Computed values

Compound & Space group & Functional & Result \\
\hline
Mg7Ca2 & R-3m & r2SCAN & mean Bader atomic volume of calcium 18.4 Å³; mean Bader atomic volume of magnesium 24.6 Å³ \\
chalcopyrite copper gallium ditelluride & - & r²SCAN+rVV10 & mean Bader atomic volume of copper 16.8 Å³; mean Bader atomic volume of gallium 18.1 Å³; mean Bader atomic volume of tellurium 36.3 Å³ \\
YBiFe6B8O24 & P2 & r²SCAN+U & mean Bader atomic volume of yttrium 12.8 Å³; mean Bader atomic volume of bismuth 17.1 Å³; mean Bader atomic volume of iron 7.6 Å³; mean Bader atomic volume of boron 1.5 Å³; mean Bader atomic volume of oxygen 13.2 Å³ \\
Np2PaNa3Se6 & C2/m & r²SCAN+rVV10 & mean Bader atomic volume of sodium 9.5 Å³; mean Bader atomic volume of protactinium 22.2 Å³; mean Bader atomic volume of neptunium 22.4 Å³; mean Bader atomic volume of selenium 36.6 Å³ \\
AcTlCl4 & Pnma & r²SCAN+rVV10 & mean Bader atomic volume of thallium 30.6 Å³; mean Bader atomic volume of actinium 22.8 Å³; mean Bader atomic volume of chlorine 29.0 Å³ \\
Al4CuPt3Ca2 & P-4m2 & r2SCAN & mean Bader atomic volume of calcium 13.6 Å³; mean Bader atomic volume of platinum 35.3 Å³; mean Bader atomic volume of copper 19.9 Å³; mean Bader atomic volume of aluminum 8.0 Å³ \\
Mo3Fe2NaO12 & P-1 & r²SCAN+U & mean Bader atomic volume of sodium 8.9 Å³; mean Bader atomic volume of iron 8.4 Å³; mean Bader atomic volume of molybdenum 11.1 Å³; mean Bader atomic volume of oxygen 16.8 Å³ \\
Ta2In3Cu3S8 & C2 & r2SCAN & mean Bader atomic volume of copper 13.7 Å³; mean Bader atomic volume of indium 33.0 Å³; mean Bader atomic volume of tantalum 13.8 Å³; mean Bader atomic volume of sulfur 29.9 Å³ \\
Ni2Dy5Sb & I4/mcm & r2SCAN & mean Bader atomic volume of dysprosium 20.5 Å³; mean Bader atomic volume of nickel 25.1 Å³; mean Bader atomic volume of antimony 39.0 Å³ \\
AlPtTi2 & Immm & r2SCAN & mean Bader atomic volume of titanium 11.1 Å³; mean Bader atomic volume of platinum 27.7 Å³; mean Bader atomic volume of aluminum 12.7 Å³ \\
PaNi2TeO8 & Cmmm & r²SCAN+U & mean Bader atomic volume of nickel 8.8 Å³; mean Bader atomic volume of protactinium 15.6 Å³; mean Bader atomic volume of tellurium 8.5 Å³; mean Bader atomic volume of oxygen 12.2 Å³ \\
La4AsP2O & Cmcm & r²SCAN+rVV10 & mean Bader atomic volume of lanthanum 23.2 Å³; mean Bader atomic volume of arsenic 40.7 Å³; mean Bader atomic volume of phosphorus 32.2 Å³; mean Bader atomic volume of oxygen 14.3 Å³ \\
TcTlLiCl6 & P-31c & r²SCAN+rVV10 & mean Bader atomic volume of lithium 3.5 Å³; mean Bader atomic volume of thallium 32.4 Å³; mean Bader atomic volume of technetium 12.4 Å³; mean Bader atomic volume of chlorine 30.6 Å³ \\
Pr3Si2S8Br & C2/c & r2SCAN & mean Bader atomic volume of praseodymium 19.8 Å³; mean Bader atomic volume of silicon 5.2 Å³; mean Bader atomic volume of sulfur 28.2 Å³; mean Bader atomic volume of bromine 38.1 Å³ \\
Mo5Ti2 & R-3m & r2SCAN & mean Bader atomic volume of titanium 10.2 Å³; mean Bader atomic volume of molybdenum 17.8 Å³ \\
Ti5WRu6 & Immm & r2SCAN & mean Bader atomic volume of titanium 9.1 Å³; mean Bader atomic volume of tungsten 15.1 Å³; mean Bader atomic volume of ruthenium 18.9 Å³ \\